Calculations on Pd<sub>3</sub>Zn<sub>4</sub> [Immm, no. 71] with DFT (r2SCAN) yield an ε′(633 nm) of -8.4 and an imaginary dielectric function ε<sub>2</sub>(633 nm) of 11.
With DFT (r2SCAN), we obtain for Lu<sub>3</sub>O<sub>7</sub>Ta [C222<sub>1</sub>, no. 20] a 2p orbital population per O atom (occupied states) of 4.9 and a barycentre of the filled part of the O 2p band referenced to the valence band edge E<sub>v</sub> of -2.54 eV.
With r2SCAN+rVV10, we obtain for MgNaSb [P4/nmm, no. 129] a magnitude of the Mg quadrupole coupling constant of 0.395 MHz, a highest NQR transition frequency for Mg of 0.118 MHz, a principal component of the electric field gradient at the antimony site of 1.21 ×10²¹ V/m², a η<sub>Q</sub>(Sb) of 0.00, a magnitude of the Sb quadrupole coupling constant of 15.8 MHz and a highest NQR transition frequency for Sb of 4.75 MHz.
Calculations on Fe<sub>2</sub>P<sub>2</sub>O<sub>7</sub>·2H<sub>2</sub>O [P2<sub>1</sub>/c, no. 14] with r2SCAN+U yield an electron effective mass m<sub>n</sub>* (density of states) of 18 m_0, an electron effective density of states (Nc) at 300 K of 1.9e+21 cm^-3, an energy difference from the first conduction band to the next with the same spin of 0.00 eV, a valence band DOS mass of 27 m_0, a N<sub>v</sub> at 300 K of 3.6e+21 cm^-3 and a VB1–VB2 splitting in the spin channel of the VBM of 0.00 eV.
With r2SCAN+rVV10, we obtain for C<sub>22</sub>H<sub>34</sub>I<sub>6</sub>N<sub>2</sub>Pd<sub>2</sub> [P-1, no. 2] an atomic volume of 12 Å³ per atom.
Calculations on B<sub>4</sub>BaIr<sub>4</sub> [P4<sub>2</sub>/n, no. 86] with DFT (r2SCAN) yield an average QTAIM atomic volume of Ba of 21.1 Å³, an average QTAIM atomic volume of Ir of 17.5 Å³ and an average QTAIM atomic volume of B of 7.4 Å³.
Calculations on La<sub>6</sub>P<sub>2</sub>SnTe<sub>3</sub> [C2/m, no. 12] with r2SCAN+rVV10 yield a reflection dip wavelength λ<sub>dip</sub> of 650 nm and a reflectivity at the bottom of the spectral dip of 24 %.
Calculations on NiRh<sub>2</sub>Zn<sub>3</sub> [P-3m1, no. 164] with DFT (r2SCAN) yield a principal component of the electric field gradient at the nickel site of 0.21 ×10²¹ V/m², a η<sub>Q</sub>(Ni) of 0.00, a magnitude of the Ni quadrupole coupling constant of 0.803 MHz and a highest NQR transition frequency for Ni of 0.402 MHz.
Calculations on C<sub>3</sub>PZr<sub>4</sub> [R-3m, no. 166] with DFT (r2SCAN) yield an atomic volume of 14 Å³ per atom.
Calculations on Au<sub>4</sub>Bi [Imma, no. 74] with DFT (r2SCAN) yield a maximum ρλ over the transport axes of 31.2 ×10⁻¹⁶ Ω m².
With DFT (r2SCAN), we obtain for IrLa<sub>2</sub>O<sub>2</sub>P<sub>2</sub>Zr [P-4m2, no. 115] a Fermi-level density of states of 0.18 per eV per atom.
Calculations on SrAl2B28 [P1] with DFT (r2SCAN) yield an electron effective mass at 22° from [1−10] of 0.60 m_0, an electron effective mass at 17° from [110] of 1.0 m_0 and an electron effective mass at 18° from [011] of 3.8 m_0.
Calculations on CoNbO<sub>6</sub>Ti [P4<sub>2</sub>nm, no. 102] with r2SCAN+U yield an average QTAIM atomic volume of Co of 7.3 Å³, an average QTAIM atomic volume of Ti of 6.8 Å³, an average QTAIM atomic volume of Nb of 8.8 Å³ and an average QTAIM atomic volume of O of 11.7 Å³.
With DFT (r2SCAN), we obtain for Mg<sub>4</sub>Pt<sub>15</sub>Sc [P4/mmm, no. 123] a bulk elastic modulus of 208 GPa.
With DFT (r2SCAN), we obtain for Ir<sub>6</sub>ScY<sub>5</sub> [Cmmm, no. 65] a 4d orbital population per Y atom (occupied states) of 2.1, an yttrium 4d band centre (filled states only, Fermi level at zero) of -2.90 eV, a 3d orbital population per Sc atom (occupied states) of 1.7, a scandium 3d band centre (filled states only, Fermi level at zero) of -2.63 eV, a 5d orbital population per Ir atom (occupied states) of 8.1 and an iridium 5d band centre (filled states only, Fermi level at zero) of -2.59 eV.
Calculations on Ga<sub>2</sub>MnTi [P4/mmm, no. 123] with DFT (r2SCAN) yield a magnetisation μ<sub>0M</sub> of 0.59 T and a spin polarization at E<sub>F</sub> of -15 %.
Calculations on TiCrB3 [Cmcm] with DFT (r2SCAN) yield a magnitude of the Cr quadrupole coupling constant of 9.67 MHz and a highest NQR transition frequency for Cr of 4.99 MHz.
Calculations on scheelite LuNbO4 [I41/a] with DFT (r2SCAN) yield a valence-band separation E<sub>v1</sub> − E<sub>v2</sub> of 0.00 eV.
With r2SCAN+rVV10, we obtain for Bi<sub>2</sub>GaSn [P4/mmm, no. 123] a maximum ρλ over the transport axes of 10.1 ×10⁻¹⁶ Ω m².
With r2SCAN+rVV10, we obtain for Ca<sub>4</sub>Cl<sub>8</sub>Hg [C2/m, no. 12] an average QTAIM atomic volume of Ca of 13.1 Å³, an average QTAIM atomic volume of Hg of 48.6 Å³ and an average QTAIM atomic volume of Cl of 34.4 Å³.
Calculations on C8H20S2Si2 [P-1] with r2SCAN+rVV10 yield a nearest-neighbour bond length d(C–H) of 1.09 angstrom, a nearest-neighbour bond length d(C–S) of 1.81 angstrom and a nearest-neighbour bond length d(Si–C) of 1.86 angstrom.
Calculations on FeMnO<sub>5</sub>Y [Pbam, no. 55] with r2SCAN+U yield a bulk-to-shear modulus ratio of 2.09, a longitudinal acoustic velocity of 7.55 km/s, a shear wave velocity of 4.08 km/s, an average elastic wave velocity v<sub>m</sub> of 4.55 km/s, a Debye temperature θ<sub>D</sub> of 608 K and a minimum phonon thermal conductivity of 1.8 W/m·K.
Calculations on ordered Sn<sub>0.25</sub>Ge<sub>0.75</sub>Te [Pmmm, no. 47] with r2SCAN+rVV10 yield an elastic constant C<sub>11</sub> of 105 GPa, an elastic constant C<sub>12</sub> of -4.2 GPa, an elastic constant C<sub>13</sub> of 51.8 GPa, an elastic constant C<sub>22</sub> of 159 GPa, an elastic constant C<sub>23</sub> of -1.1 GPa and an elastic constant C<sub>33</sub> of 106 GPa.
Calculations on Mn5Rh6Ge [Immm] with DFT (r2SCAN) yield a principal component of the electric field gradient at the germanium site of -0.38 ×10²¹ V/m², a η<sub>Q</sub>(Ge) of 0.26, a magnitude of the Ge quadrupole coupling constant of 1.82 MHz and a highest NQR transition frequency for Ge of 0.301 MHz.